Relaxed structures from a DFT study of interstitial H near the interface of HfO2 on Ge(001)

They can include metastable forms and reference structures, such as a clean host or a free molecule. Learned potentials proposed many of the starting structures, and made any amorphous part.

A periodic cell (Ge88H5Hf37O86, charge +1), relaxed in HSE06:
216
Lattice="11.3521 0 0 0 11.3521 0 -0.0988 -0.4446 27.7928" pbc="T T T"
Ge 3.328 4.953 0.541
Ge 11.057 8.815 0.467
Ge 0.28 2.333 0.596
Ge 8.124 5.565 0.602
Ge 5.828 7.97 0.557
Ge 2.633 0.015 0.699
Ge 5.136 3.204 0.704
Ge 8.729 11.334 0.655
Ge 9.801 7.062 1.717
Ge 7.069 9.806 1.742
Ge 1.436 4.1 1.856
Ge 4.15 6.853 1.927
Ge 4.192 1.361 1.979
Ge 1.28 9.858 2.032
Ge 6.927 4.099 2.094
Ge 10.018 1.347 2.156
Ge 11.29 5.608 3.142
Ge 5.66 11.223 3.239
Ge 2.756 8.369 3.298
Ge 8.462 8.435 3.281
Ge 2.754 2.717 3.422
Ge 8.471 2.745 3.419
Ge 5.6 5.601 3.478
Ge 11.335 11.23 3.563
Ge 7.052 1.254 4.743
Ge 9.918 4.239 4.725
Ge 1.335 6.949 4.694
Ge 4.222 9.826 4.695
Ge 4.183 4.132 4.817
Ge 7.059 7.057 4.782
Ge 9.849 9.785 4.812
Ge 1.402 1.339 4.897
Ge 5.647 2.704 6.158
Ge 11.305 2.8 6.205
Ge 2.759 5.575 6.158
Ge 8.494 5.635 6.173
Ge 11.305 8.364 6.157
Ge 5.631 8.455 6.183
Ge 2.854 11.239 6.207
Ge 8.459 11.239 6.193
Ge 7.064 4.161 7.547
Ge 4.271 1.317 7.631
Ge 9.873 1.341 7.581
Ge 1.391 4.197 7.632
Ge 4.185 7.004 7.556
Ge 9.909 7.011 7.639
Ge 1.38 9.801 7.555
Ge 7.066 9.848 7.626
Ge 5.693 -0.086 9.05
Ge 11.313 -0.11 8.95
Ge 2.841 2.768 9.01
Ge 8.487 2.787 8.995
Ge -0.021 5.606 9.047
Ge 5.621 5.581 8.95
Ge 2.778 8.4 8.994
Ge 8.51 8.463 9.049
Ge 1.384 1.313 10.328
Ge 7.12 1.363 10.441
Ge 9.932 4.169 10.429
Ge 7.046 6.999 10.356
Ge 4.227 9.812 10.36
Ge 4.24 4.209 10.461
Ge 1.358 7.043 10.485
Ge 9.946 9.886 10.5
Ge 2.811 -0.096 11.701
Ge 0.011 2.696 11.788
Ge 5.692 2.763 11.841
Ge 8.509 5.652 11.769
Ge 5.616 8.385 11.772
Ge 8.594 0.038 11.911
Ge 2.739 5.586 11.88
Ge 0.005 8.482 11.983
Ge 4.149 1.346 13.117
Ge 7.039 9.924 13.077
Ge 7.278 4.084 13.191
Ge 1.313 4.136 13.265
Ge 4.176 6.996 13.258
Ge 9.89 7.007 13.335
Ge 1.519 9.955 13.314
Ge 10.081 1.381 13.432
Ge 5.88 5.66 14.315
Ge 5.486 -0.16 14.435
Ge 10.828 5.109 14.519
Ge 8.189 8.368 14.527
Ge 2.68 2.594 14.606
Ge 9.145 3.301 14.656
O 6.78 7.223 14.729
Ge 3.182 8.763 14.654
Ge 0.402 0.179 14.86
O 4.375 10.027 15.265
H 6.279 0.525 15.561
O 1.619 1.404 15.562
O 3.812 3.209 15.735
H 11.29 5.396 15.933
O 5.819 5.268 16.045
O 11.018 10.81 16.241
O 2.973 5.774 16.272
O 2.56 8.516 16.257
O 8.033 8.825 16.251
O 8.792 3.023 16.387
O 8.455 5.941 16.711
Hf 6.598 7.13 16.872
O 11.286 7.944 17.063
O 4.982 8.108 17.21
Hf 4.024 4.492 17.331
O 4.276 0.605 17.39
Hf 1.813 6.937 17.427
O 7.984 0.565 17.494
O 5.794 3.076 17.501
Hf 7.514 4.194 17.509
Hf 4.027 9.825 17.581
O 2.079 10.63 17.595
Hf 2.348 1.254 17.891
O 2.309 3.304 17.892
O 0.251 5.666 17.917
Hf 6.137 1.174 18.022
Hf 0.245 9.76 17.962
Hf 8.098 9.886 18.094
Hf 9.824 6.764 18.212
O 6.084 10.329 18.239
O 5.853 5.66 18.388
Hf 9.675 1.606 18.458
O 7.635 7.75 18.537
O 0.445 1.278 18.604
O 9.861 10.897 18.599
O 2.837 5.636 18.805
O 1.876 8.335 18.907
O 8.034 2.765 19.005
O 10.469 3.52 18.979
O 8.311 5.294 19.008
O 9.905 8.647 19.035
Hf 1.003 4.228 19.141
O 3.981 9.887 19.614
O 5.721 0.984 19.934
O 2.789 1.074 19.882
O 4.193 3.691 19.968
Hf 6.793 6.466 19.965
O 0.532 10.265 20.019
O 10.211 6.198 20.14
O 7.829 10.195 20.111
O 9.99 1.318 20.522
Hf 9.158 4.158 20.485
O 6.003 8.193 20.582
Hf 5.775 10.251 20.614
O 1.205 2.904 20.716
Hf 2.407 9.089 20.749
Hf 9.757 9.959 20.692
Hf 0.843 0.885 20.809
Hf 3.42 5.425 20.798
O 1.319 5.407 20.889
Hf 4.352 2.041 20.982
O 3.351 7.364 21.298
O 7.834 5.452 21.389
O 5.369 5.795 21.485
O 9.444 8.376 21.905
O 10.511 4.466 21.954
Hf 10.935 6.627 21.971
O 1.925 10.84 22.041
O 8.19 3.045 22.056
O 0.831 8.318 22.079
O 4.139 9.532 22.076
O 10.72 10.976 22.24
O 5.343 0.29 22.291
Hf 5.139 7.736 22.439
O 8.097 0.043 22.462
Hf 9.372 1.464 22.477
Hf 1.015 3.908 22.49
O 3.097 1.764 22.59
O 5.357 3.086 22.551
O 3.047 4.443 22.56
Hf 6.786 4.485 22.829
O 0.114 1.984 22.862
O 6.697 9.137 22.866
Hf 3.586 -0.162 23.313
Hf 0.572 9.831 23.443
O 0.836 5.77 23.51
O 9.618 6.47 23.546
O 6.774 6.635 23.455
Hf 8.386 8.179 23.712
Hf 6.679 -0.278 23.88
Hf 3.872 3.261 23.968
O 2.393 9.815 24.328
O 4.577 7.471 24.38
O 10.334 9.056 24.486
O 9.508 1.104 24.604
O 1.674 3.417 24.558
O 7.678 4.293 24.652
O 5.115 4.705 24.666
O 4.915 10.364 24.71
O 6.915 1.517 24.848
O 10.04 3.467 24.751
O 3.757 1.389 24.932
Hf 0.174 2.023 24.946
O 8.02 9.911 24.937
O 0.277 -0.042 25.012
Hf 9.422 5.419 25.224
Hf 1.494 5.723 25.417
Hf 6.048 6.373 25.357
O 8.071 6.988 25.547
Hf 3.625 8.868 25.637
Hf 9.756 10.639 25.629
H 4.272 1.054 25.669
Hf 8.389 2.487 25.691
O 2.173 7.489 25.811
O 11.105 5.739 26.241
O 2.819 4.767 26.66
O 5.21 7.846 26.7
O 10.774 2.202 26.843
O 8.493 0.525 26.976
O 8.597 4.195 27.011
H 0.295 7.998 26.958
H 5.559 2.372 27.096
O 3.317 9.994 27.258
O 9.877 9.763 27.597
O 6.637 6.065 27.66
O 1.415 0.758 27.764

A periodic cell (Ge88H5Hf37O86, net moment 1 μB), relaxed in HSE06:
216
Lattice="11.3521 0 0 0 11.3521 0 -0.0988 -0.4446 27.7928" pbc="T T T"
H 1.135 1.658 0.06
Ge 8.127 5.495 0.537
Ge 5.876 7.963 0.499
Ge 11.024 8.82 0.503
Ge 2.732 11.337 0.585
Ge 4.983 3.247 0.719
Ge 8.923 0.194 0.773
Ge 3.029 4.889 0.905
Ge 9.788 7.004 1.733
Ge 7.134 9.875 1.685
Ge 4.119 6.888 1.896
Ge 4.162 1.354 2.003
Ge 10.374 1.794 2.018
Ge 1.265 9.946 1.984
Ge 1.112 3.829 2.142
Ge 6.884 4.072 2.055
Ge 5.665 11.209 3.223
Ge 11.216 5.61 3.287
Ge 2.732 8.423 3.268
Ge 8.43 8.443 3.257
Ge 8.491 2.719 3.355
Ge 5.578 5.614 3.437
Ge 11.277 0.003 3.473
Ge 2.724 2.598 3.548
Ge 7.049 1.277 4.711
Ge 1.321 6.998 4.702
Ge 4.198 9.846 4.692
Ge 9.848 9.831 4.742
Ge 4.166 4.141 4.803
Ge 9.797 4.244 4.785
Ge 7.027 7.064 4.769
Ge 1.355 1.253 4.989
Ge 5.638 2.712 6.147
Ge 2.738 5.592 6.146
Ge 11.281 8.415 6.141
Ge 11.252 2.797 6.208
Ge 8.419 5.651 6.217
Ge 5.596 8.458 6.169
Ge 8.44 11.248 6.162
Ge 2.836 11.197 6.266
Ge 4.252 1.328 7.624
Ge 9.838 1.336 7.591
Ge 1.356 4.203 7.608
Ge 7.019 4.163 7.578
Ge 4.158 7.011 7.561
Ge 9.883 7.037 7.619
Ge 1.351 9.782 7.6
Ge 7.037 9.861 7.6
Ge 5.658 -0.085 9.042
Ge 11.286 -0.105 8.966
Ge 2.805 2.774 8.993
Ge 8.458 2.785 9.011
Ge 5.576 5.582 8.963
Ge 11.301 5.612 9.028
Ge 2.747 8.382 9.026
Ge 8.483 8.482 9.026
Ge 1.363 1.321 10.336
Ge 7.024 7.014 10.327
Ge 7.077 1.358 10.437
Ge 9.923 4.168 10.436
Ge 4.185 9.826 10.379
Ge 4.187 4.207 10.456
Ge 1.322 7.022 10.499
Ge 9.914 9.884 10.496
Ge 2.764 -0.082 11.745
Ge 8.489 5.674 11.738
Ge 0 2.684 11.819
Ge 5.64 2.764 11.825
Ge 5.596 8.385 11.754
Ge 8.555 0.035 11.89
Ge 2.704 5.569 11.894
Ge -0.032 8.472 11.979
Ge 7.239 4.103 13.123
Ge 7.022 9.914 13.057
Ge 4.124 1.364 13.16
Ge 4.164 6.987 13.234
Ge 1.293 4.137 13.313
Ge 9.858 7.004 13.333
Ge 1.447 9.944 13.344
Ge 10.02 1.353 13.427
Ge 5.868 5.657 14.304
Ge 5.485 -0.169 14.422
Ge 10.772 5.097 14.52
Ge 8.166 8.372 14.524
Ge 9.076 3.303 14.578
Ge 3.17 8.759 14.614
Ge 2.602 2.546 14.678
O 6.747 7.23 14.703
Ge 0.251 0.105 14.92
O 4.377 10.005 15.23
H 6.304 0.497 15.548
O 1.474 1.351 15.542
H 11.219 5.353 15.946
O 5.824 5.218 16.019
O 3.546 2.862 16.095
O 2.594 8.473 16.223
O 8 8.827 16.235
O 8.672 3.037 16.28
O 3.007 5.643 16.327
O 10.891 10.802 16.356
O 8.458 5.953 16.662
Hf 6.583 7.125 16.844
O 0.021 7.934 17.031
O 4.956 8.063 17.216
O 4.319 0.544 17.337
Hf 1.86 6.918 17.408
O 8.085 0.522 17.515
O 5.798 3.033 17.498
Hf 7.509 4.194 17.479
Hf 4.003 4.412 17.495
Hf 4.014 9.805 17.55
O 2.085 10.655 17.54
Hf 2.423 1.315 17.723
Hf 6.196 1.108 17.944
O 0.295 5.65 17.858
Hf 0.26 9.735 18.049
O 2.232 3.336 18.098
Hf 9.864 6.758 18.135
Hf 8.177 9.846 18.142
O 6.107 10.291 18.199
O 5.89 5.628 18.361
O 7.622 7.739 18.499
O 0.507 1.197 18.597
Hf 9.738 1.574 18.554
O 9.861 8.655 18.84
O 10.516 3.497 18.944
O 2.851 5.682 18.857
O 1.883 8.332 18.894
O 9.856 10.924 18.89
O 8.084 2.764 18.981
O 8.377 5.285 18.956
Hf 0.955 4.321 19.254
O 3.95 9.89 19.569
O 2.888 1.144 19.767
O 5.762 0.984 19.852
O 4.28 3.755 19.856
Hf 6.841 6.476 19.908
O 10.335 6.182 20.083
O 0.599 10.217 20.07
O 7.757 10.174 20.127
Hf 9.186 4.107 20.44
O 5.995 8.18 20.511
Hf 5.742 10.25 20.539
O 10.114 1.471 20.645
Hf 0.995 0.866 20.665
O 1.228 2.898 20.804
Hf 3.47 5.435 20.818
Hf 2.427 9.079 20.753
Hf 4.448 2.098 20.893
Hf 9.597 10.295 20.95
O 1.359 5.46 20.976
O 7.956 5.526 21.312
O 3.405 7.356 21.32
O 5.448 5.778 21.437
O 10.563 4.336 21.922
Hf 10.997 6.648 21.92
O 9.535 8.506 21.913
O 8.189 3.076 21.989
O 4.205 9.549 22.024
O 2.023 10.83 22.008
O 0.901 8.297 22.118
O 5.463 0.306 22.229
O 10.895 -0.175 22.341
O 8.379 0.106 22.347
Hf 5.21 7.763 22.39
O 3.244 1.747 22.459
O 5.419 3.172 22.521
O 3.129 4.382 22.508
Hf 1.089 3.902 22.575
Hf 6.865 4.53 22.674
Hf 9.635 1.743 22.751
O 6.791 9.182 22.767
Hf 3.67 -0.14 23.279
O 0.317 2.101 23.349
O 9.612 6.406 23.439
O 6.781 6.671 23.383
Hf 0.618 9.845 23.44
O 0.833 5.793 23.506
Hf 6.832 -0.257 23.743
Hf 8.418 8.156 23.687
Hf 3.935 3.186 23.983
O 4.615 7.474 24.304
O 2.449 9.845 24.325
O 9.41 3.32 24.4
O 10.364 9.025 24.459
O 9.24 0.89 24.616
O 1.969 3.666 24.61
O 5.021 10.388 24.612
O 7.267 4.547 24.681
O 6.676 1.555 24.777
O 3.189 1.385 24.872
O 8.003 9.832 24.922
O 4.662 4.76 25.03
Hf 9.256 5.285 25.049
O 0.268 -0.132 25.088
Hf 1.198 1.686 25.204
Hf 1.662 5.686 25.308
Hf 6.029 6.273 25.304
O 8.129 6.936 25.484
Hf 3.758 8.884 25.565
Hf 9.741 10.575 25.634
Hf 8.216 2.302 25.672
O 2.34 7.421 25.768
O 11.099 5.4 26.043
O 0.089 2.65 26.527
O 5.294 7.816 26.627
O 8.633 4.108 26.922
O 8.571 0.623 27.007
H 0.193 7.931 26.973
H 5.299 2.417 27.078
O 1.967 4.738 27.181
O 1.717 0.755 27.339
O 3.482 9.866 27.29
Ge 0.075 4.159 27.475
O 6.669 6.026 27.603
O 9.898 9.812 27.638

A periodic cell (Ge88H5Hf37O86, charge -1), relaxed in HSE06:
216
Lattice="11.3521 0 0 0 11.3521 0 -0.0988 -0.4446 27.7928" pbc="T T T"
H 1.189 1.745 0.108
Ge 8.116 5.492 0.531
Ge 5.839 7.913 0.522
Ge 11.015 8.817 0.507
Ge 2.724 0.008 0.603
Ge 4.976 3.237 0.712
Ge 8.896 0.185 0.797
Ge 2.979 4.842 0.908
Ge 7.113 9.841 1.64
Ge 9.797 6.983 1.737
Ge 10.399 1.806 1.936
Ge 4.078 6.831 1.893
Ge 4.172 1.359 2.032
Ge 1.262 9.944 1.987
Ge 1.137 3.723 2.128
Ge 6.882 4.058 2.05
Ge 8.43 8.444 3.237
Ge 5.683 11.189 3.212
Ge 8.515 2.698 3.325
Ge 11.272 5.565 3.252
Ge 2.735 8.411 3.263
Ge 5.579 5.602 3.437
Ge 11.28 0.029 3.453
Ge 2.777 2.642 3.588
Ge 7.063 1.277 4.698
Ge 1.321 6.987 4.692
Ge 4.205 9.84 4.684
Ge 9.859 9.837 4.723
Ge 9.816 4.236 4.758
Ge 7.039 7.058 4.755
Ge 4.219 4.135 4.852
Ge 1.381 1.259 4.974
Ge 2.754 5.595 6.145
Ge 11.289 8.413 6.127
Ge 5.682 2.704 6.172
Ge 11.264 2.791 6.194
Ge 8.435 5.641 6.198
Ge 5.606 8.451 6.16
Ge 8.452 11.249 6.151
Ge 2.843 11.19 6.259
Ge 4.264 1.321 7.62
Ge 9.852 1.334 7.586
Ge 1.365 4.2 7.599
Ge 7.054 4.16 7.59
Ge 4.17 7.011 7.562
Ge 9.892 7.033 7.607
Ge 1.36 9.776 7.595
Ge 7.047 9.86 7.588
Ge 5.667 -0.092 9.039
Ge 11.297 -0.109 8.96
Ge 2.814 2.77 8.985
Ge 8.486 2.783 9.021
Ge 5.593 5.579 8.959
Ge 11.311 5.608 9.022
Ge 2.757 8.381 9.027
Ge 8.494 8.48 9.014
Ge 1.373 1.318 10.332
Ge 7.036 7.017 10.32
Ge 7.089 1.354 10.432
Ge 4.196 4.204 10.447
Ge 9.944 4.164 10.444
Ge 4.194 9.823 10.382
Ge 1.332 7.018 10.496
Ge 9.925 9.88 10.489
Ge 2.77 -0.084 11.748
Ge 8.502 5.679 11.73
Ge 0.017 2.677 11.826
Ge 5.645 2.759 11.815
Ge 5.607 8.382 11.752
Ge 8.566 0.029 11.886
Ge 2.715 5.564 11.892
Ge -0.023 8.47 11.977
Ge 7.245 4.105 13.103
Ge 7.032 9.913 13.055
Ge 4.131 1.365 13.161
Ge 4.176 6.983 13.231
Ge 1.306 4.133 13.317
Ge 9.866 7.006 13.335
Ge 10.027 1.346 13.43
Ge 1.451 9.944 13.351
Ge 5.882 5.652 14.301
Ge 5.499 -0.166 14.42
Ge 10.775 5.09 14.512
Ge 8.172 8.374 14.526
Ge 9.072 3.301 14.56
Ge 3.183 8.758 14.608
Ge 2.606 2.541 14.684
O 6.758 7.226 14.701
Ge 0.25 0.099 14.938
O 4.391 10.006 15.227
H 6.313 0.5 15.55
O 1.473 1.35 15.55
H 11.22 5.337 15.941
O 5.85 5.209 16.017
O 3.551 2.846 16.102
O 2.623 8.46 16.218
O 7.987 8.832 16.235
O 8.642 3.043 16.254
O 3.031 5.624 16.323
O 10.891 10.797 16.381
O 8.475 5.957 16.66
Hf 6.592 7.126 16.843
O 0.07 7.905 16.996
O 4.963 8.054 17.219
O 4.331 0.552 17.349
Hf 1.882 6.903 17.398
O 8.116 0.511 17.534
O 5.799 3.025 17.502
Hf 7.504 4.191 17.473
Hf 4.013 4.394 17.504
Hf 4.033 9.805 17.537
O 2.1 10.65 17.511
Hf 2.433 1.303 17.726
O 0.311 5.632 17.86
Hf 6.216 1.103 17.959
Hf 0.286 9.705 18.046
O 2.24 3.323 18.101
Hf 9.884 6.727 18.11
Hf 8.191 9.838 18.153
O 6.111 10.294 18.171
O 5.891 5.621 18.36
O 7.607 7.744 18.506
O 0.503 1.199 18.601
Hf 9.747 1.556 18.585
O 9.866 8.643 18.718
O 10.507 3.498 18.943
O 8.377 5.282 18.949
O 2.859 5.666 18.857
O 1.896 8.31 18.884
O 8.075 2.755 18.972
O 9.851 10.914 18.99
Hf 0.957 4.298 19.255
O 3.948 9.886 19.559
O 2.889 1.136 19.774
O 5.758 0.976 19.861
O 4.284 3.748 19.866
Hf 6.836 6.48 19.906
O 0.701 10.224 20.027
O 10.325 6.206 20.085
O 7.715 10.168 20.13
Hf 9.172 4.101 20.441
O 5.976 8.178 20.514
Hf 5.714 10.25 20.555
Hf 0.995 0.853 20.672
O 10.093 1.51 20.67
Hf 2.425 9.087 20.747
O 1.229 2.89 20.809
Hf 3.463 5.434 20.819
Hf 4.442 2.093 20.909
O 1.347 5.453 20.968
Hf 9.497 10.378 21.037
O 7.949 5.532 21.306
O 3.391 7.351 21.328
O 5.438 5.779 21.436
O 10.55 4.307 21.921
Hf 11.002 6.651 21.92
O 9.503 8.562 21.921
O 8.161 3.092 21.987
O 4.189 9.556 22.025
O 2.015 10.834 22.023
O 0.881 8.308 22.109
O 5.435 0.318 22.241
O 10.905 -0.148 22.336
O 8.348 0.161 22.369
Hf 5.192 7.767 22.392
O 3.222 1.755 22.465
O 5.407 3.17 22.533
O 3.124 4.384 22.507
Hf 1.089 3.903 22.581
Hf 6.843 4.546 22.67
Hf 9.637 1.813 22.784
O 6.771 9.209 22.76
Hf 3.644 -0.127 23.298
O 0.309 2.124 23.378
O 9.599 6.426 23.421
O 6.769 6.698 23.373
Hf 0.605 9.854 23.444
O 0.825 5.789 23.492
Hf 8.398 8.172 23.686
Hf 6.791 -0.249 23.772
Hf 3.923 3.196 23.995
O 4.605 7.488 24.307
O 2.437 9.838 24.326
O 9.38 3.334 24.389
O 10.353 9.038 24.461
O 9.272 0.909 24.627
O 1.965 3.68 24.619
O 5.004 10.399 24.624
O 7.245 4.58 24.662
O 6.684 1.557 24.802
O 3.178 1.393 24.88
O 7.996 9.855 24.916
O 4.658 4.767 25.027
Hf 9.231 5.306 25.037
O 0.271 -0.13 25.1
Hf 1.181 1.701 25.242
Hf 1.616 5.685 25.332
Hf 6.014 6.284 25.31
O 8.114 6.96 25.475
Hf 3.73 8.874 25.585
Hf 8.23 2.289 25.7
Hf 9.74 10.583 25.651
O 2.315 7.424 25.765
O 11.057 5.442 26.01
O 0.054 2.69 26.516
O 5.25 7.796 26.647
O 8.601 4.112 26.895
O 8.562 0.612 27.006
H 0.191 7.937 26.977
H 5.31 2.385 27.08
O 1.922 4.763 27.194
O 3.451 9.896 27.279
O 1.708 0.79 27.355
Ge -0.026 4.194 27.509
O 6.654 6.007 27.579
O 9.888 9.805 27.639

A periodic cell (Ge88H4Hf37O86), relaxed in r2SCAN:
215
Lattice="11.3521 0 0 0 11.3521 0 -0.0988 -0.4446 27.7928" pbc="T T T"
Ge 11.074 8.819 0.44
Ge 3.358 4.923 0.489
Ge 5.829 7.959 0.548
Ge 0.27 2.317 0.567
Ge 5.165 3.17 0.637
Ge 8.139 5.563 0.606
Ge 8.724 11.334 0.646
Ge 2.636 0.007 0.693
Ge 9.818 7.068 1.7
Ge 7.069 9.798 1.729
Ge 1.446 4.094 1.81
Ge 4.204 1.364 1.947
Ge 4.142 6.838 1.899
Ge 1.278 9.86 2.027
Ge 10.014 1.344 2.144
Ge 6.923 4.082 2.068
Ge 11.303 5.601 3.119
Ge 5.657 11.218 3.222
Ge 2.755 8.36 3.281
Ge 8.471 8.432 3.267
Ge 2.759 2.715 3.393
Ge 8.468 2.74 3.407
Ge 5.598 5.588 3.453
Ge 11.328 11.226 3.554
Ge 7.05 1.248 4.733
Ge 9.922 4.233 4.708
Ge 1.339 6.942 4.683
Ge 4.223 9.819 4.681
Ge 4.182 4.126 4.802
Ge 7.061 7.046 4.759
Ge 9.847 9.782 4.807
Ge 1.407 1.337 4.875
Ge 5.646 2.701 6.149
Ge 11.308 8.36 6.148
Ge 11.311 2.795 6.192
Ge 2.763 5.569 6.151
Ge 8.497 5.63 6.16
Ge 5.637 8.447 6.169
Ge 2.854 11.236 6.193
Ge 8.457 11.234 6.188
Ge 7.067 4.157 7.54
Ge 4.191 6.998 7.549
Ge 1.384 9.798 7.548
Ge 4.272 1.312 7.623
Ge 9.878 1.337 7.572
Ge 1.393 4.194 7.625
Ge 9.91 7.006 7.631
Ge 7.068 9.841 7.62
Ge 11.317 -0.113 8.949
Ge 5.696 -0.09 9.044
Ge 2.843 2.766 9.007
Ge 8.491 2.781 8.989
Ge -0.021 5.601 9.042
Ge 5.627 5.578 8.951
Ge 2.784 8.397 8.987
Ge 8.513 8.456 9.047
Ge 1.387 1.313 10.329
Ge 7.124 1.36 10.439
Ge 9.933 4.164 10.428
Ge 7.05 6.997 10.363
Ge 4.233 9.807 10.357
Ge 4.245 4.204 10.464
Ge 1.362 7.039 10.479
Ge 9.949 9.883 10.501
Ge 2.819 -0.096 11.695
Ge 0.013 2.695 11.794
Ge 5.7 2.759 11.85
Ge 8.509 5.64 11.777
Ge 5.619 8.384 11.781
Ge 8.595 0.034 11.916
Ge 2.742 5.586 11.881
Ge 0.012 8.478 11.984
Ge 4.159 1.333 13.122
Ge 7.045 9.921 13.092
Ge 7.281 4.081 13.216
Ge 1.321 4.136 13.271
Ge 4.176 6.994 13.268
Ge 9.9 6.993 13.337
Ge 1.536 9.957 13.307
Ge 10.084 1.38 13.443
Ge 5.869 5.653 14.333
Ge 5.499 -0.156 14.46
Ge 10.844 5.109 14.538
Ge 8.197 8.35 14.526
Ge 2.703 2.6 14.606
Ge 9.159 3.303 14.685
O 6.763 7.232 14.74
Ge 3.195 8.775 14.66
Ge 0.421 0.18 14.854
O 4.396 10.024 15.295
H 6.282 0.567 15.564
O 1.634 1.41 15.566
O 3.857 3.229 15.708
H -0.045 5.408 15.95
O 5.818 5.269 16.066
O 2.542 8.521 16.242
O 8.074 8.802 16.249
O 11.03 10.795 16.224
O 2.987 5.775 16.272
O 8.819 3.03 16.42
O 8.452 5.94 16.716
Hf 6.587 7.136 16.895
O -0.039 7.955 17.073
Hf 4.039 4.491 17.349
O 4.932 8.053 17.26
O 4.267 0.643 17.428
Hf 1.849 6.952 17.44
O 8.013 0.609 17.51
O 5.801 3.067 17.509
Hf 7.516 4.192 17.54
Hf 4.057 9.818 17.644
O 2.098 10.637 17.59
Hf 2.343 1.259 17.903
O 2.313 3.313 17.864
O 0.261 5.681 17.912
Hf 0.27 9.772 17.961
O 6.113 10.347 17.956
Hf 6.141 1.157 18.058
Hf 8.092 9.902 18.06
Hf 9.832 6.771 18.216
O 5.851 5.649 18.412
Hf 9.681 1.613 18.469
O 7.627 7.767 18.546
O 0.428 1.299 18.574
O 9.877 10.887 18.568
O 2.849 5.634 18.805
O 1.968 8.38 18.901
O 8.027 2.779 19.043
O 10.457 3.539 18.991
O 8.31 5.314 19.024
Hf 1.004 4.231 19.125
O 9.94 8.635 19.052
O 4.101 9.913 19.677
O 2.77 1.051 19.889
O 5.746 0.899 19.979
O 4.187 3.662 19.952
Hf 6.79 6.477 19.992
O 0.553 10.293 20.03
O 10.209 6.206 20.141
O 7.817 10.198 20.08
O 9.975 1.256 20.524
Hf 9.15 4.173 20.506
O 6.002 8.189 20.616
O 1.171 2.912 20.688
Hf 9.774 9.975 20.657
Hf 3.425 5.402 20.81
Hf 2.466 9.133 20.776
Hf 0.864 0.899 20.862
O 1.311 5.417 20.87
Hf 5.851 10.257 20.865
Hf 4.353 2.016 20.993
O 3.344 7.36 21.277
O 7.824 5.46 21.417
O 5.36 5.778 21.506
O 9.407 8.397 21.885
O 10.511 4.477 21.965
Hf 10.944 6.638 21.961
O 8.181 3.049 22.069
O 0.836 8.324 22.065
O 1.9 10.863 22.105
O 4.101 9.52 22.152
O 10.652 10.939 22.281
O 7.941 0.107 22.44
O 5.258 0.33 22.396
Hf 9.315 1.434 22.469
O 2.995 1.822 22.496
O 5.344 3.059 22.543
Hf 1.028 3.909 22.472
Hf 5.087 7.73 22.456
O 3.034 4.465 22.561
O 0.105 1.969 22.836
Hf 6.745 4.469 22.843
O 6.644 9.219 22.804
Hf 0.563 9.809 23.449
Hf 3.513 -0.047 23.475
O 0.829 5.791 23.498
O 9.613 6.502 23.526
O 6.775 6.693 23.451
Hf 8.358 8.202 23.678
Hf 6.606 -0.212 23.977
Hf 3.837 3.186 24.008
O 4.544 7.431 24.39
O 2.359 9.817 24.39
O 10.316 9.039 24.498
O 9.487 1.101 24.581
O 1.633 3.446 24.554
O 5.154 4.689 24.636
O 10.047 3.478 24.735
O 7.694 4.336 24.657
O 4.907 10.32 24.756
O 3.704 1.428 24.869
O 6.913 1.583 24.872
Hf 0.174 2.022 24.911
O 7.998 9.93 24.907
O 0.263 -0.042 25.007
Hf 9.432 5.454 25.2
Hf 6.056 6.351 25.345
Hf 1.496 5.701 25.392
O 8.085 7.003 25.551
Hf 3.62 8.851 25.646
Hf 9.748 10.642 25.612
Hf 8.417 2.52 25.695
O 2.162 7.463 25.823
O 11.115 5.726 26.244
O 2.869 4.734 26.602
O 5.225 7.831 26.689
O 10.744 2.18 26.818
H 0.318 8.014 26.931
O 8.48 0.522 26.967
H 5.575 2.322 27.036
O 8.624 4.197 27.02
O 3.312 9.89 27.328
O 9.878 9.764 27.584
O 1.39 0.719 27.732
O 6.641 6.046 27.658
